According to rev-vdW-DF2//r2SCAN+rVV10, the reaction Zr(acnac)3* + F* → ZrF(acnac)3(g) (acnac = 4-iminopent-2-en-2-olate) at the added Zr atom (originally bonded to 6 F) on β-ZrF4(100) with one added ZrF4 unit (1.54 nm² cell) (remark: not checked against measurements; a state may be metastable) has a desorption energy of the etch product of 2.76 eV. At the RPBE//r2SCAN+rVV10 level, the reaction Sc(NMe2)* + 2 F* → Sc vacancy + ScF2(NMe2)(g) at a top Sc atom (originally bonded to 6 F) on ScF3(100) at its sixfold site (1.62 nm² cell) (remark: not checked against measurements; includes a rearrangement of the surface; the vacancy's form may be peculiar to r2SCAN+rVV10) shows a desorption energy of the etch product of 3.68 eV.